Computed values

DD-r2SCAN gives a Mg(Si) center in beta-N4Si3 [P63/m] (net spin 1 μB at charge -1 and 0 μB at charge -2) (remark: such values missed their lab check) a classical (Franck-Condon) emission energy for radiative electron capture at charge -1 of 3.94 eV, a vertical defect-to-conduction-band transition energy, initial charge -2 of 5.84 eV, a vertical emission energy for radiative capture of a hole by the defect in charge state -2 of 1.11 eV and a vertical photoionisation energy for hole release from charge state -1 of 3.01 eV.
optB88-vdW//rev-vdW-DF2 predicts that CH3C(N)CHO(a) → CH3C(CH)N(a) + O(a) on the Cu(111) facet (remark: the same calculation in rev-vdW-DF2 missed its lab check) has a transition-state energy relative to the adsorbed reactant of 2.08 eV.
scalar-relativistic r2SCAN predicts that the Si + Hf system (two neutral atoms in free space) (lowest electronic state found, relative to the separate atoms) (remark: not checked against measurements) has a V(r = 0.25 Å) of 9480.7 eV, a V(r = 0.3 Å) of 6005.8 eV, a V(r = 0.35 Å) of 4004.0 eV, a V(r = 0.4 Å) of 2782.1 eV, a V(r = 0.45 Å) of 1984.3 eV and a V(r = 0.5 Å) of 1434.8 eV.
HSE06 on r2SCAN geometries predicts that an O atom (neighbours Ga at 1.88 Å (which has 4 O), Zn at 1.93 Å (4 O), Zn at 2.08 Å (4 O), Zn at 2.11 Å (4 O); 2.5 Å from the defect) at an O vacancy (charge +2; the missing O was bonded to 1 In, 1 Ga and 2 Zn; nearest metals Zn at 2.1 Å, In at 2.2 Å, Zn at 2.3 Å, Ga at 2.6 Å and Ga at 3.6 Å) in a-InGaZnO4 obtained at a quenching rate of 3 K ps⁻¹ (remark: such values missed their lab check; a learned potential made the glass; includes a lasting rearrangement of the glass; the sign means little, as η is near 1) has a C_Q(¹⁷O) of -3.27 MHz and a quadrupole asymmetry parameter η of 0.84.
r2SCAN-D4/SMD//B3LYP-D4 predicts that Ge–Si bond oxidation in GeH2(SiH3)-SiH3 (SiGe model cluster) by aqueous HO2⁻ (2 further explicit waters, etchant at 1 mol/L, multistep oxidation) (remark: this method missed its lab check) has a Gibbs energy change ΔG for forming the prereaction complex from the separated reactants at 25 °C of 29.6 kJ mol⁻¹, a Gibbs energy of the uncleaved intermediate referenced to infinitely separated reactants at 25 °C of 12.6 kJ mol⁻¹, a Gibbs energy of the second transition state relative to the separated reactants (Ge-O forms, Ge-Si breaks and O-O breaks, 25 °C) of 18.4 kJ/mol and a ΔG of the product complex vs. separated reactants (25 °C) of -406.2 kJ mol⁻¹.
harmonic transition-state theory on r2SCAN+rVV10//rev-vdW-DF2 gives SiCl3I* → SiCl2I* + Cl* on Co/Si-terminated CoSi(100) (remark: the same calculation in rev-vdW-DF2 missed its lab check on barriers; DFT didn't follow the whole path; the slab's lower magnetic state isn't used) a log10 of the forward rate coefficient in s⁻¹ at 200 °C of 9.8, a log10 of the forward rate coefficient in s⁻¹ at 300 °C of 10.2, a log10 of the forward rate coefficient in s⁻¹ at 400 °C of 10.6, a 300 °C reverse rate constant per site at unit coverages, log10(k/s⁻¹) of -2.4 and a log10 of the reactive uptake coefficient per gas-surface collision at T = 300 °C of 0.0.
rev-vdW-DF2 on r2SCAN+rVV10 geometries gives one NH3 molecule in Si40C44H60 model of a-SiC:H at 42 at% H (remark: not checked against measurements; the glass is a bond-switching model) an incorporation energy at the lowest-energy site (relative to the isolated gas species, negative if bound, median of 5 supercells) of -0.22 eV.
HSE06 ΔSCF on r2SCAN+rVV10 geometries predicts that an N atom (in a molecule with no bond to the surface; bonded to 3 C; accepting an H bond from O) of intact adsorbed NEt3 on α-cristobalite SiO2(101) surface with 4.9 single silanol groups per nm² (coverage 0.61 per nm²) (remark: its lab check passed, but had no case like this) has a N 1s binding energy (referenced to the vacuum level of the adsorbate-free surface, calibrated to one measured line) of 405.24 eV.
scalar-relativistic r2SCAN predicts that the B + Sc system (two neutral atoms in free space) (lowest electronic state found) has an ε_HOMO(R = 0.35 Å) of -4.25 eV, an ε_HOMO(R = 0.4 Å) of -4.26 eV, an ε_HOMO(R = 0.45 Å) of -4.47 eV, an ε_HOMO(R = 0.5 Å) of -5.03 eV, an ε_HOMO(R = 0.6 Å) of -5.84 eV and an ε_HOMO(R = 0.7 Å) of -5.14 eV.
CCSD(T)//PBE0-D3(BJ) gives the gas-phase reaction Zr(NMe2)4(SMe2) → Zr(NMe2)4 + Me2S (remark: not checked against measurements) a bond dissociation enthalpy at 298 K of 42.8 kJ mol⁻¹.
r2SCAN+rVV10//rev-vdW-DF2 gives Al(CH3CH(CH2)CH3)2Cl/IrAl(110) (Al/Ir termination) (remark: the same calculation in rev-vdW-DF2 missed its lab check on binding energies; an adsorbate has partly split) a harmonic Gibbs free energy of adsorption at 10 Pa and 200 °C of -1.22 eV, a harmonic Gibbs free energy of adsorption at 10 Pa and 300 °C of -0.91 eV and a harmonic Gibbs free energy of adsorption at 10 Pa and 400 °C of -0.61 eV.
rev-vdW-DF2//r2SCAN+rVV10 predicts that the etch step H2O2(g) → H2O (near the surface, with no covalent bond to it) + O (on a further Si and a further H), with the surface's Si-H parted (the first reaction of H2O2 near the Si-Si back bond of (*Si)Si(OH)3; once the site has reacted with 2 H2O) on H-terminated Si(111) (one H per surface Si atom) (1.15 nm² cell) (remark: r2SCAN+rVV10 missed its lab check on barriers; another bond may react more easily) has a reaction barrier measured from the adsorbed initial state of 0.51 eV, a transition-state energy relative to the separated reactants of -0.08 eV and a reverse activation barrier of 4.58 eV.
ωB97M-V//ωB97X-D3(BJ) predicts that gaseous InCl2(OSiH3) (name: dichloro(siloxo)indium) (remark: the ion is at best metastable) has a cation energy change on optimisation from the neutral molecule's geometry of -1.00 eV.
transition-state theory on r2SCAN+rVV10 gives the reaction Si(nPr)(OMe)3 → C6H15O3Si* + H* (by C-H scission; Si(nPr)(OMe)3 = trimethoxy(propyl)silane) on bare C54-TiSi2(001) (1.57 nm² cell, gas at 10 Pa) (remark: this method missed its lab check on sticking probabilities; a lower, reacted state exists; the slab has a lower form; with estimated vibrations) a log10(k_rev/s⁻¹) at 250 °C of 10.2 and a base-10 logarithm of the reactive sticking coefficient, 250 °C of -0.5.
r2SCAN+rVV10 gives initially bare m-ZrO2(-111) after adsorption of 0.8 HBr/nm² (1.33 nm² cell) (remark: from a provisional projection) a mean ICOHP per Br–Zr bond, added Br with 1 Zr neighbours of -2.94 eV and a mean BO(Br–Zr) by ICOBI, added Br bonded to 1 Zr of 0.53.
HSE predicts that the B(Si)–H(i) center in 4H-CSi [P63mc] (4H polytype, charge -1, spin 1/2, on the hexagonal site of Si, about C3v symmetry, nucleus: B with 3 C at 1.66 to 1.67 Å and 1 H at 1.71 Å, part of the defect and with the most spin) (remark: in a test radical the isotropic part was over 25% off the all-electron value) has a boron-11 hyperfine tensor eigenvalue closest to zero of 26.8 MHz, a middle ¹¹B hyperfine tensor eigenvalue (ordered by magnitude) of 26.8 MHz, a ¹¹B hyperfine tensor eigenvalue of largest magnitude of 99.4 MHz and a core contribution to A_iso(¹¹B) of -33.4 MHz.
r2SCAN+rVV10 predicts that Mg/Ta co-substituted rutile TiO2 (1 Mg and 2 Ta per 16 f.u., each replacing one Ti) (lowest arrangement found, stress-free, space group Cm) (remark: not checked against measurements; the rutile cell can't hold a distortion that may lower it) has an average Ti bond length of 1.954 Å, a shortest bond distance involving titanium of 1.829 Å, an ECoN(Ti) of 5.9, a maximum displacement of titanium atoms from their ideal sites of 0.12 Å, an average Ta bond length of 1.976 Å and a shortest bond distance involving tantalum of 1.947 Å.
scalar-relativistic LDA predicts that the Cd + Ta system (two neutral atoms in free space) (lowest electronic state found, classical scattering by the repulsive part of the potential, by centre-of-mass energy) (remark: not checked against measurements) has a transport cross-section σ_tr at E = 100 eV of 5.24 Å², a transport cross-section σ_tr at E = 300 eV of 3.40 Å², a transport cross-section σ_tr at E = 1000 eV of 1.99 Å² and a transport cross-section σ_tr at E = 3000 eV of 1.13 Å².
detailed balance with unit sticking on r2SCAN+rVV10//rev-vdW-DF2 gives PH3 adspecies on the Si termination of CoSi2(111) (remark: the same calculation in rev-vdW-DF2 missed its lab check on binding energies) a log10 k_des(200 °C) in s⁻¹ of 0.9, a log10 k_des(300 °C) in s⁻¹ of 3.6 and a log10 k_des(400 °C) in s⁻¹ of 5.5.
ωB97M(2) with measured sublimation enthalpies predicts that the reaction Mo(CO)6(g) → Mo(s) + 6 CO(g) (remark: the same calculation in ωB97M-V missed its lab check) has a ΔH(298 K) of reaction of 3.05 eV.
GGA-PBEsol predicts that Cr3Si-type AlMo3 (r2SCAN structure) has a resistivity–mean free path product, constant-λ approximation of 14.6 ×10⁻¹⁶ Ω m².
RPBE ΔSCF on r2SCAN+rVV10 geometries predicts that a surface Ru atom (bonded to 9 Ru, and to Cl of the adsorbate; level with the adsorbate-free surface's top heavy atom; one of 3 alike) beside reacted SiMe3Cl (split into C3H9Si (on Ru) and Cl (on Ru)) on bare Ru(0001) (coverage 0.99 per nm²) (remark: its lab check passed, but had no case like this; other products may be lower) has a binding energy of the Ru 3d5/2 photoemission line (zero at the Fermi level, calibrated using one measured line) of 279.73 eV and a ΔBE(Ru 3d5/2) vs. the substrate peak of -0.27 eV.
RPBE + Boltzmann transport with electron-phonon scattering predicts that Heusler Cu2TiIn [Fm-3m] (remark: the same calculation in r2SCAN missed its lab check on Hall coefficients for a constant mean free path) has an ordinary Hall effect (OHE) coefficient at 295 K (weak field, negative for electrons) of -2.59 ×10⁻¹⁰ m³/C and a phonon-limited Hall mobility μ_H at 295 K of 12 cm²/(V s).
r2SCAN with semicore states gives an O atom (bonded to 1 Ga and 2 Zn at 1.81 to 2.01 Å) in non-crystalline In–Ga–Zn oxide with [In]:[Ga]:[Zn] = 1:3:6 (defect-free, quenched sample 4) (remark: such values missed their lab check; a learned potential made the glass; the sign means little, as η is near 1) a C_Q(¹⁷O) of -4.89 MHz.
r2SCAN+rVV10 predicts that lone aluminum atom on a free-standing one-layer 1H-MoS2 membrane with a small pore of two neighbouring missing S columns (at its deepest site) has an out-of-plane distance from the center plane of the sheet of 0.71 Å, a net atomic charge of Al from Bader analysis of 1.59 e, a Hirshfeld-partitioned spin magnetization on Al of 0.01 Bohr magnetons, a total spin moment M_tot of 1 Bohr magnetons, a closest Al–S distance of 2.22 Å and a closest Al–Mo distance of 2.52 Å.
RPBE on PBEsol geometries gives interstitial F at the 1/2⟨111⟩ 71° mixed dislocation in W [Im-3m] (Burgers vector 1/2⟨111⟩, line along ⟨111⟩, glide plane (110), one defect per 8.2 Å of line) (remark: the same calculation in r2SCAN missed its lab check) a binding energy to the dislocation (positive = attractive) of 3.68 eV.
r2SCAN ΔSCF gives an O atom (of a hydroxyl; neighbours Zn at 1.99 Å (which has 5 O), Ga at 2.07 Å (5 O), In at 2.24 Å (6 O); H at 1.025 Å; 1.03 Å from the defect) at interstitial H (charge +1; as a hydroxyl; nearest metals Zn at 2.3 Å, In at 2.6 Å, Ga at 2.7 Å, In at 2.7 Å and In at 2.9 Å) in non-crystalline In–Ga–Zn oxide with [In]:[Ga]:[Zn] = 4:1:1 (remark: a learned potential made the glass; includes a lasting rearrangement of the glass; without the cell's charged background, about 0.2 eV higher per unit of positive charge) a core-electron binding energy shift ΔCEBE of O 1s from the O mean in the defect-free film of 0.90 eV.
RPBE predicts that Cl substituting for Si at the (110) twin boundary in MnP-type NiSi (one solute atom per 0.68 nm²) (remark: not checked against measurements) has a segregation energy at the most stable site, relative to a substitutional site in bulk NiSi (negative = favorable segregation) of -0.42 eV.
transition-state theory on r2SCAN+rVV10 predicts that the reaction C3H9OSi* + H2 → C3H10OSi + H* at a full inhibitor layer of (dimethylamino)trimethylsilane (bound by SiMe3(NMe2) + H* → SiC3H9* + C2H7N; 2.5 per nm²) on amorphous HfO2 with 6.7 OH/nm² (1.19 nm² cell, gas at 10 Pa) (remark: this method missed its lab check on layers' densities and losses; one patch of a glass that a learned potential made) has an Arrhenius activation energy E_a with the adsorbed state as initial state, T = 250 °C of 1.63 eV, a log10 of the prefactor of the reaction from the adsorbed state in s⁻¹ at 250 °C of 10.3, a log k (base 10, k in s⁻¹) for the surface reaction from the adsorbed state at 250 °C of -5.4, a log10(k_rev/s⁻¹) at 250 °C of 12.4 and a base-10 logarithm of the reactive sticking coefficient, 250 °C of -18.4.
RPBE//rev-vdW-DF2 gives the reaction Ta(N(CH3)2)5* → Ta(CH3NCH2)(N(CH3)2)4* + H* on N-terminated ε-TaN(10-11) (remark: the reactant is unbound in this method, so this means little) a transition-state energy relative to the adsorbed reactant of 0.48 eV.
r²SCAN gives a Ga atom (bonded to 6 O; 3.86 Å from the defect) at interstitial H (charge -1; as a hydroxyl; nearest metals Ga at 2.4 Å, Zn at 2.5 Å, Zn at 2.5 Å, Ga at 2.8 Å and In at 3.0 Å) in non-crystalline In–Ga–Zn oxide with [In]:[Ga]:[Zn] = 1:4:1 (remark: not checked against measurements; a learned potential made the glass; it may ionize in a larger cell; metals trap two of the electrons, and in HSE06 such forms are almost never as stable as charge +1; without the cell's charged background, about 0.2 eV higher per unit of positive charge; with the core hole its sign may differ) an initial-state ΔBE(Ga 1s) vs. the Ga mean in the defect-free film of -0.27 eV and a defect-induced initial-state shift in the Ga 1s binding energy of the same atom of 0.07 eV.
HSE06 + transition-state theory with r2SCAN prefactors gives hydrogen interstitial (H_i) in amorphous In-Ga oxide with In:Ga = 1:1 (180-atom sample no. 4) (remark: a learned potential made the glass; the activation energy is too high, to judge by measurements) a defect diffusivity at 100 °C in charge state +1, as log10(D in cm²/s) of -18.6, a defect diffusivity at 200 °C in charge state +1, as log10(D in cm²/s) of -14.9, a defect diffusivity at 300 °C in charge state +1, as log10(D in cm²/s) of -12.5 and a defect diffusivity at 400 °C in charge state +1, as log10(D in cm²/s) of -10.8.